First-principles data

La/W co-substituted Pca2₁ HfO2 (La on 6.25% of cation sites, W on 3.12% of cation sites), σ = 0, single SQS configuration, Hf29La2WO64; LDA; orientationally averaged static dielectric constant, clamped cell: 23.1; clamped static relative permittivity along a (long axis): 20.5; ε_22^S (static): 25.8; static dielectric tensor component ε_33 at fixed strain, with 3 along the polar axis c: 22.9
anatase TiO2 with 2 Ga for Ti and 1 O vacancy in 24 formula units, lowest arrangement found, stress-free, space group Pm, the ideal anatase cell's axes a ≤ b, single domain at 0 K and fixed strain; LDA (remark: the same calculation in r2SCAN+rVV10 missed its lab check); mean static relative permittivity: 37.6; static dielectric tensor component ε_aa: 40.9; static relative permittivity along the b axis: 47.6; static permittivity parallel to the c axis: 24.3
perovskite-type SrTiO3 in which calcium replaces 1 of the strontium atoms and zirconium replaces 1 of the titanium atoms in 8 formula units, single SQS realization, relaxed to zero stress then held at constant strain, P1 symmetry, a ≤ b ≤ c in the pseudocubic frame, monodomain state at 0 K; LDA (remark: the same calculation in r2SCAN+rVV10 missed its lab check; the perovskite cell's tilts and polarity may come from its cation order; a very soft mode makes the permittivity uncertain along one axis; the cell is polar, so this may be a frozen ferroelectric's response; omits the quantum motion that keeps real SrTiO3 non-polar); mean static relative permittivity: 172; static dielectric tensor component ε_aa: 139; static relative permittivity along the b axis: 289; static permittivity parallel to the c axis: 89.2
gadolinium and titanium co-doped monoclinic Hf0.5Zr0.5O2 (P21/c) on 6.25% and 3.12% of cation sites respectively, with 1.56% of O sites vacant for charge compensation, σ = 0, single SQS configuration, Zr15Hf14Gd2TiO63; HSE06; orientationally averaged static dielectric constant, clamped cell: 18.5; lowest principal static dielectric constant at constant strain: 16.1; intermediate principal static dielectric constant at constant strain: 18.9; greatest principal value of the static relative permittivity tensor at zero strain change: 20.4
monoclinic (P21/c) ZrO2 with Al on 3.12% of the cation sites and V on 3.12% of the cation sites, stress-free, one quasi-random Zr30AlVO64 cell; r2SCAN; orientationally averaged static dielectric constant, clamped cell: 20.9; lowest principal static dielectric constant at constant strain: 17.1; intermediate principal static dielectric constant at constant strain: 21.7; greatest principal value of the static relative permittivity tensor at zero strain change: 23.9
La/V co-substituted Pca2₁ ZrO2 (La on 9.38% of cation sites, V on 9.38% of cation sites), σ = 0, single SQS configuration, Zr26La3V3O64; LDA; orientationally averaged static dielectric constant, clamped cell: 30.9; clamped static relative permittivity along a (long axis): 26.0; ε_22^S (static): 32.5; static dielectric tensor component ε_33 at fixed strain, with 3 along the polar axis c: 34.3
monoclinic (P21/c) Hf0.5Zr0.5O2 with Y on 12.5% of cation sites and F on 6.25% of anion sites, σ = 0, single SQS configuration, Hf14Zr14Y4O60F4; HSE06; orientationally averaged static dielectric constant, clamped cell: 17.4; lowest principal static dielectric constant at constant strain: 15.1; intermediate principal static dielectric constant at constant strain: 18.0; greatest principal value of the static relative permittivity tensor at zero strain change: 19.0
RP-phase Sr5Ti4O13 with 2 Pb_Sr per 2 f.u., lowest-energy configuration located, stress-free, space-group symmetry P-1, ideal Ruddlesden-Popper axes with a ≤ b, clamped single domain at 0 K; LDA (remark: the same calculation in r2SCAN+rVV10 missed its lab check; functionals disagree over twofold along one direction); mean static relative permittivity: 163; static dielectric tensor component ε_aa: 242; static relative permittivity along the b axis: 157; static permittivity parallel to the c axis: 91.0
polar orthorhombic HfO2 (space group 29) with cation-site Ho at 12.5% and compensating O vacancies on 3.12% of the O sublattice, σ = 0, single SQS configuration, Hf28Ho4O62; PBEsol; orientationally averaged static dielectric constant, clamped cell: 23.5; clamped static relative permittivity along a (long axis): 20.3; ε_22^S (static): 23.8; static dielectric tensor component ε_33 at fixed strain, with 3 along the polar axis c: 26.4
monoclinic (P21/c) HfO2 with Y on 6.25% of the cation sites and V on 6.25% of the cation sites, stress-free, one quasi-random Hf28Y2V2O64 cell; LDA; orientationally averaged static dielectric constant, clamped cell: 23.7; lowest principal static dielectric constant at constant strain: 15.4; intermediate principal static dielectric constant at constant strain: 22.3; greatest principal value of the static relative permittivity tensor at zero strain change: 33.4
LaLuO3 crystallized in a perovskite lattice, monodomain (110) epilayer at 0 K, +2% equibiaxial strain, Pnma, pseudocubic a ≤ b, fixed-strain boundary conditions; LDA (remark: not checked against measurements); mean static relative permittivity: 29.4; zero-frequency dielectric constant for E ⊥ film plane: 28.3; static dielectric tensor component ε_aa: 26.6; static relative permittivity along the b axis: 26.6; static permittivity parallel to the c axis: 34.8
(Mg, Ta)-codoped t-ZrO2 (P42/nmc) with dopants on 6.25% and 12.5% of cation sites, respectively, σ = 0, single SQS configuration, Zr26Ta4Mg2O64; LDA (remark: the same calculation in r2SCAN+rVV10 missed its lab check); orientationally averaged static dielectric constant, clamped cell: 49.1; lowest principal static dielectric constant at constant strain: 20.7; intermediate principal static dielectric constant at constant strain: 54.6; greatest principal value of the static relative permittivity tensor at zero strain change: 72.1
monoclinic P21/c Hf0.5Zr0.5O2 co-doped with Ba (6.25%) and Nb (12.5%) on the cation sublattice, σ = 0, single SQS configuration, Hf13Zr13Nb4Ba2O64; r2SCAN+rVV10 (remark: the monoclinic phase is strongly distorted); orientationally averaged static dielectric constant, clamped cell: 22.1; lowest principal static dielectric constant at constant strain: 17.2; intermediate principal static dielectric constant at constant strain: 23.0; greatest principal value of the static relative permittivity tensor at zero strain change: 26.1
polar Pca2₁ phase of Hf0.5Zr0.5O2 with 6.25 cat.% La and Cl on 3.12% of anion sites, σ = 0, single SQS configuration, Hf15Zr15La2O62Cl2; LDA; orientationally averaged static dielectric constant, clamped cell: 23.4; clamped static relative permittivity along a (long axis): 21.2; ε_22^S (static): 24.8; static dielectric tensor component ε_33 at fixed strain, with 3 along the polar axis c: 24.3
Sr-doped, O-deficient Pca2_1 Hf0.5Zr0.5O2 with Sr on 3.12% of cation sites and O vacancies on 1.56% (charge-compensating) plus 1.56% (uncompensated) of the O sites, σ = 0, single SQS configuration, Zr16Hf15SrO62; HSE06 (remark: not checked against measurements); orientationally averaged static dielectric constant, clamped cell: 24.5; one third of the trace of the optical dielectric tensor: 4.66; clamped static relative permittivity along a (long axis): 22.3; ε_22^S (static): 25.1; static dielectric tensor component ε_33 at fixed strain, with 3 along the polar axis c: 26.0
perovskite SrHfO3:C (1 C_Hf per 8 f.u.), at zero stress, P1 phase, pseudocubic a ≤ b ≤ c, monodomain, 0 K, strain held fixed; r2SCAN+rVV10 with PBEsol's Born charges and ε∞ (remark: this method missed its lab check); mean static relative permittivity: 23.1; static dielectric tensor component ε_aa: 23.4; static relative permittivity along the b axis: 21.8; static permittivity parallel to the c axis: 24.2
monoclinic (P21/c) HfO2 with S on 3.12% of the anion sites, stress-free, Hf32O62S2 cell; LDA; orientationally averaged static dielectric constant, clamped cell: 18.5; lowest principal static dielectric constant at constant strain: 15.2; intermediate principal static dielectric constant at constant strain: 19.2; greatest principal value of the static relative permittivity tensor at zero strain change: 21.2
S-substituted rutile TiO2 (1 S_O per 16-f.u. cell), stress-free, space group Fmm2, the ideal rutile cell's axes a ≤ b, single domain at 0 K and fixed strain; PBEsol (remark: the same calculation in r2SCAN+rVV10 missed its lab check; the rutile cell can't hold a distortion that may lower it; a very soft mode makes the permittivity uncertain along one axis; the cell is polar, so this may be a frozen ferroelectric's response; undoped rutile TiO2 comes out much too soft); mean static relative permittivity: 415; static dielectric tensor component ε_aa: 363; static relative permittivity along the b axis: 363; static permittivity parallel to the c axis: 520
polar orthorhombic (Pca21) ZrO2 with Gd on 12.5% of the cation sites and compensating vacancies on 3.12% of the O sites, (001) film at +2% biaxial strain, one quasi-random Zr28Gd4O62 cell; PBEsol (remark: not checked against measurements; a more distorted form of the stress-free polar phase is lower); orientationally averaged static dielectric constant, clamped cell: 28.9; ε_zz^S (static, z along the film normal): 31.8; one third of the trace of the optical dielectric tensor: 5.30; clamped static relative permittivity along a (long axis): 23.8; ε_22^S (static): 31.2; static dielectric tensor component ε_33 at fixed strain, with 3 along the polar axis c: 31.8
Sc/Mo co-substituted Pca2₁ HfO2 (Sc on 12.5% of cation sites, Mo on 6.25% of cation sites), σ = 0, single SQS configuration, Hf26Sc4Mo2O64; r2SCAN+rVV10; orientationally averaged static dielectric constant, clamped cell: 22.7; clamped static relative permittivity along a (long axis): 19.2; ε_22^S (static): 24.8; static dielectric tensor component ε_33 at fixed strain, with 3 along the polar axis c: 24.1
rutile (101) TiO2/ZrO2 SL, 1 and 3 cation planes in turn, stress-free, space group Pc, the ideal rutile cell's axes, single domain at 0 K and fixed strain; r2SCAN+rVV10 with PBEsol's Born charges and ε∞ (remark: this method missed its lab check; the cell is polar, so this may be a frozen ferroelectric's response; undoped rutile TiO2 comes out much too soft); mean static relative permittivity: 39.5; out-of-plane static relative permittivity: 42.8; static dielectric tensor component ε_aa: 35.5; static relative permittivity along the b axis: 41.9; static permittivity parallel to the c axis: 41.1
tetragonal (P42/nmc) ZrO2 with Nd on 6.25% of the cation sites and compensating vacancies on 1.56% of the O sites, clamped to the polar phase's (111) plane at -2% biaxial strain, in its own lowest orientation, one quasi-random Zr30Nd2O63 cell; LDA (remark: the same calculation in r2SCAN+rVV10 missed its lab check); orientationally averaged static dielectric constant, clamped cell: 35.4; strain-clamped static relative permittivity normal to the film, c axis at about 55° to the normal: 41.5; lowest principal static dielectric constant at constant strain: 28.1; intermediate principal static dielectric constant at constant strain: 30.3; greatest principal value of the static relative permittivity tensor at zero strain change: 47.7
monoclinic P21/c Hf0.5Zr0.5O2 co-doped with Al (9.38%) and V (9.38%) on the cation sublattice, σ = 0, single SQS configuration, Hf13Zr13Al3V3O64; HSE06; orientationally averaged static dielectric constant, clamped cell: 20.1; lowest principal static dielectric constant at constant strain: 15.9; intermediate principal static dielectric constant at constant strain: 21.2; greatest principal value of the static relative permittivity tensor at zero strain change: 23.3
monoclinic (P21/c) Hf0.5Zr0.5O2 with Gd on 12.5% of cation sites and F on 6.25% of anion sites, σ = 0, single SQS configuration, Hf14Zr14Gd4O60F4; r2SCAN+rVV10; orientationally averaged static dielectric constant, clamped cell: 17.9; lowest principal static dielectric constant at constant strain: 15.1; intermediate principal static dielectric constant at constant strain: 18.8; greatest principal value of the static relative permittivity tensor at zero strain change: 19.7
monoclinic (P21/c) ZrO2 with Ge on 6.25% of the cation sites and Sn on 6.25% of the cation sites, stress-free, one quasi-random Zr28Ge2Sn2O64 cell; r2SCAN+rVV10; orientationally averaged static dielectric constant, clamped cell: 19.7; lowest principal static dielectric constant at constant strain: 16.1; intermediate principal static dielectric constant at constant strain: 19.7; greatest principal value of the static relative permittivity tensor at zero strain change: 23.2
polar Pca2₁ phase of ZrO2 with 6.25 cat.% Sc and Cl on 3.12% of anion sites, σ = 0, single SQS configuration, Zr30Sc2O62Cl2; r2SCAN+rVV10; orientationally averaged static dielectric constant, clamped cell: 25.7; clamped static relative permittivity along a (long axis): 22.2; ε_22^S (static): 26.8; static dielectric tensor component ε_33 at fixed strain, with 3 along the polar axis c: 28.2
Y/W co-substituted Pca2₁ HfO2 (Y on 12.5% of cation sites, W on 6.25% of cation sites), σ = 0, single SQS configuration, Hf26Y4W2O64; LDA; orientationally averaged static dielectric constant, clamped cell: 22.7; clamped static relative permittivity along a (long axis): 19.8; ε_22^S (static): 25.6; static dielectric tensor component ε_33 at fixed strain, with 3 along the polar axis c: 22.8
(Sc, V)-codoped t-HfO2 (P42/nmc) with dopants on 9.38% and 9.38% of cation sites, respectively, σ = 0, single SQS configuration, Hf26Sc3V3O64; PBEsol (remark: the same calculation in r2SCAN+rVV10 missed its lab check; the tetragonal cell is distorted, and is tetragonal only on average; the cell is held, and may deform if free; linear only in small fields); orientationally averaged static dielectric constant, clamped cell: 44.9; lowest principal static dielectric constant at constant strain: 21.7; intermediate principal static dielectric constant at constant strain: 47.1; greatest principal value of the static relative permittivity tensor at zero strain change: 66.0
perovskite SrZrO3 doped with La and K on the Sr site (1 and 1 per 8 formula units, respectively), lowest-energy configuration found, zero stress, space group Pm, pseudocubic axes a ≤ b ≤ c, single-domain response at 0 K and constant strain; r2SCAN+rVV10 with PBEsol's Born charges and ε∞ (remark: this method missed its lab check; the cell is polar, so this may be a frozen ferroelectric's response); mean static relative permittivity: 33.5; static dielectric tensor component ε_aa: 34.1; static relative permittivity along the b axis: 35.2; static permittivity parallel to the c axis: 31.3
Hf0.25Zr0.75O2 in the tetragonal P42/nmc structure with Ba replacing 3.12% of the cations, charge-balanced by vacancies on 1.56% of the O sites, σ = 0, single SQS configuration, Zr24Hf7BaO63; LDA (remark: the same calculation in r2SCAN+rVV10 missed its lab check; the tetragonal cell is distorted, and is tetragonal only on average); orientationally averaged static dielectric constant, clamped cell: 36.0; lowest principal static dielectric constant at constant strain: 26.8; intermediate principal static dielectric constant at constant strain: 37.4; greatest principal value of the static relative permittivity tensor at zero strain change: 43.7
perovskite BaTiO3 with 1 K for Ba and 1 Nb for Ti per 8 formula units, one quasirandom supercell, unstressed, monoclinic Cm, pseudocubic a ≤ b ≤ c, single domain at T = 0 K under constant strain; PBEsol (remark: the same calculation in r2SCAN+rVV10 missed its lab check; the cell is polar, so this may be a frozen ferroelectric's response); mean static relative permittivity: 64.0; static dielectric tensor component ε_aa: 68.2; static relative permittivity along the b axis: 68.2; static permittivity parallel to the c axis: 55.6
rutile-structured TiO2 with Ti-site co-substitution of 2 Sc and 1 Mo per 16-f.u. supercell, lowest-energy arrangement found, fully relaxed cell, space group Fmm2, ideal rutile cell axes a ≤ b, monodomain at 0 K, strain held fixed; r2SCAN+rVV10 with PBEsol's Born charges and ε∞ (remark: this method missed its lab check; the rutile cell can't hold a distortion that may lower it; a very soft mode makes the permittivity uncertain along one axis; functionals disagree over twofold along one direction; functionals give different space groups; the cell is polar, so this may be a frozen ferroelectric's response; undoped rutile TiO2 comes out much too soft); mean static relative permittivity: 360; static dielectric tensor component ε_aa: 281; static relative permittivity along the b axis: 281; static permittivity parallel to the c axis: 520